Computed values

When the (102) surface of MgCdZn2S4 (space group I-4) (against: Si) is calculated with band alignment (HSE06, as a correction to r2SCAN+rVV10), the barrier for electrons from silicon by HSE06 at the most stable face is 0.75 eV, the barrier for holes from silicon by HSE06 at the most stable face is 1.39 eV and the limiting barrier from silicon by HSE06 is 0.75 eV.
When a (210)-oriented tetragonal perovskite TiBaO3 surface (against: Si) is calculated with band alignment (HSE06, as a correction to r2SCAN+rVV10), the barrier for electrons from silicon by HSE06 at the most stable face is 1.69 eV, the barrier for holes from silicon by HSE06 at the most stable face is 0.50 eV and the limiting barrier from silicon by HSE06 is 0.50 eV.
We ran band alignment (HSE06, as a correction to r2SCAN+rVV10) on a (130)-oriented CuYBaTe3 surface (space group Cmcm) (remark: about 1.0 eV less on a face of like energy) and found that its barrier for electrons from silicon by HSE06 at the most stable face is 1.20 eV.
When the (10-1) surface of CdZr(AsO4)2 (space group C2/m) (against: Si) is calculated with band alignment (HSE06, as a correction to r2SCAN+rVV10) (remark: about 1.4 eV more on a face of like energy), the barrier for electrons from silicon by HSE06 at the most stable face is 0.60 eV.
We ran band alignment (HSE06, as a correction to r2SCAN+rVV10) on a (010)-oriented Nb2TiZnO8 surface (space group C2/c) (against: Si) and found that its barrier for electrons from silicon by HSE06 at the most stable face is 0.65 eV, its barrier for holes from silicon by HSE06 at the most stable face is 2.73 eV and its limiting barrier from silicon by HSE06 is 0.65 eV.